TlCuZrSe$_3$ (Cmcm, #63), T/K = 300 by DFT-r2SCAN -> frequency below which heat is carried (50%) 69 cm-1, frequency below which heat is carried (90%) 148 cm-1
BaMg2(AsO4)2 (R-3), at 600 K by DFT-r2SCAN -> frequency below which heat is carried (50%) 82 cm-1, frequency below which heat is carried (90%) 345 cm-1
double perovskite Ba$_2$ScTaO$_6$ (Fm$\bar{3}$m, #225), T/K = 600 by DFT-r2SCAN -> frequency below which heat is carried (50%) 81 cm-1, frequency below which heat is carried (90%) 296 cm-1
copper germanium selenide (Cu$_2$GeSe$_3$) (Cc, #9), T/K = 300 by DFT-r2SCAN -> frequency below which heat is carried (50%) 28 cm-1, frequency below which heat is carried (90%) 69 cm-1
CaBO$_2$(OH) (P2$_1$/c, #14), T/K = 300 by DFT-r2SCAN -> frequency below which heat is carried (50%) 79 cm-1, frequency below which heat is carried (90%) 208 cm-1
Rb$_6$O$_2$Se (P31m, #157), T/K = 300 by r2SCAN+rVV10 -> frequency below which heat is carried (50%) 25 cm-1, frequency below which heat is carried (90%) 77 cm-1
Zn$_2$CrN$_3$ (Cmc2$_1$, #36), T/K = 600 by DFT-r2SCAN -> frequency below which heat is carried (50%) 63 cm-1, frequency below which heat is carried (90%) 114 cm-1
MAX-phase Ta$_2$GaC, T/K = 300 by DFT-r2SCAN -> frequency below which heat is carried (50%) 99 cm-1, frequency below which heat is carried (90%) 161 cm-1
AgPdF$_6$ (P$\bar{1}$, #2), T/K = 300 by DFT-r2SCAN -> frequency below which heat is carried (50%) 41 cm-1, frequency below which heat is carried (90%) 106 cm-1
zinc-blende BeSe (F-43m), at 300 K by DFT-r2SCAN -> frequency below which heat is carried (50%) 113 cm-1, frequency below which heat is carried (90%) 173 cm-1
NaGeO(AsO$_4$) (C2/c, #15), T/K = 300 by DFT-r2SCAN -> frequency below which heat is carried (50%) 74 cm-1, frequency below which heat is carried (90%) 234 cm-1
TmBi2O4I (P4/mmm), at 600 K by DFT-r2SCAN -> frequency below which heat is carried (50%) 63 cm-1, frequency below which heat is carried (90%) 313 cm-1
scheelite-type hafnium silicate, T/K = 600 by DFT-r2SCAN -> frequency below which heat is carried (50%) 83 cm-1, frequency below which heat is carried (90%) 406 cm-1
Ba2LaAg5S6 (C2/m), at 300 K by DFT-r2SCAN -> frequency below which heat is carried (50%) 30 cm-1, frequency below which heat is carried (90%) 121 cm-1
ilmenite-type manganese metastannate, T/K = 600 by r2SCAN+U -> frequency below which heat is carried (50%) 64 cm-1, frequency below which heat is carried (90%) 179 cm-1
CuAlCl4 (Pna21), at 300 K by r2SCAN+rVV10 -> frequency below which heat is carried (50%) 25 cm-1, frequency below which heat is carried (90%) 47 cm-1
V2O3F (Imma), at 600 K by r2SCAN+U -> frequency below which heat is carried (50%) 112 cm-1, frequency below which heat is carried (90%) 329 cm-1
germanium telluride (GeTe) (Pnma, #62), T/K = 300 by r2SCAN+rVV10 -> frequency below which heat is carried (50%) 42 cm-1, frequency below which heat is carried (90%) 79 cm-1
Sc$_2$SiS (R$\bar{3}$m, #166), T/K = 300 by DFT-r2SCAN -> frequency below which heat is carried (50%) 133 cm-1, frequency below which heat is carried (90%) 217 cm-1
LaBiS$_3$ (P2$_1$/m, #11), T/K = 600 by r2SCAN+rVV10 -> frequency below which heat is carried (50%) 38 cm-1, frequency below which heat is carried (90%) 134 cm-1
Sm$_2$ZrS$_5$ (Pnma, #62), T/K = 600 by DFT-r2SCAN -> frequency below which heat is carried (50%) 46 cm-1, frequency below which heat is carried (90%) 125 cm-1
Mn2GaCr3S8 (R-3m), at 300 K by DFT-r2SCAN -> frequency below which heat is carried (50%) 53 cm-1, frequency below which heat is carried (90%) 146 cm-1
La$_2$W$_2$O$_9$ (P$\bar{1}$, #2), T/K = 600 by DFT-r2SCAN -> frequency below which heat is carried (50%) 55 cm-1, frequency below which heat is carried (90%) 413 cm-1
Cs$_2$AgVS$_4$ (Fddd, #70), T/K = 300 by r2SCAN+rVV10 -> frequency below which heat is carried (50%) 27 cm-1, frequency below which heat is carried (90%) 98 cm-1